Calculated properties

When CuZnGa3 (P-1) is calculated with r2SCAN, the interband ε2 (0.5 eV) is 35, the interband ε2 (0.75 eV) is 16, the interband ε2 (1 eV) is 11, the interband ε2 (1.25 eV) is 11, the interband ε2 (1.5 eV) is 10 and the interband ε2 (2 eV) is 15.
We ran r2SCAN on Rh18Zn11B8 (P4/mbm) and found that its interband ε2 (3 eV) is 11 and its interband ε2 (5 eV) is 8.0.
We ran r2SCAN on TiPd2Pt (P4/mmm) and found that its interband ε2 (3 eV) is 32 and its interband ε2 (5 eV) is 6.1.
When CsCl-type ThBi is calculated with r2SCAN+rVV10, the interband ε2 (3 eV) is 20 and the interband ε2 (5 eV) is 9.7.
When SrTiTaIr2 (I-4m2) is calculated with r2SCAN, the interband ε2 (3 eV) is 11 and the interband ε2 (5 eV) is 12.
We ran r2SCAN+rVV10 on MgSb3 (Cmcm) and found that its interband ε2 (3 eV) is 13 and its interband ε2 (5 eV) is 7.6.
When Sc6Pd2In (Immm) is calculated with r2SCAN, the interband ε2 (3 eV) is 9.1 and the interband ε2 (5 eV) is 7.8.
We ran r2SCAN on TaNbCo (Fmmm) and found that its interband ε2 (0.5 eV) is 110, its interband ε2 (0.75 eV) is 69, its interband ε2 (1 eV) is 54, its interband ε2 (1.25 eV) is 47, its interband ε2 (1.5 eV) is 42 and its interband ε2 (2 eV) is 29.